DFT results

Cu₆MgGe [Cmmm, no. 65], P4/mmm site ordering
functional: MS-B86bl
theoretical E_gap: 0.00 eV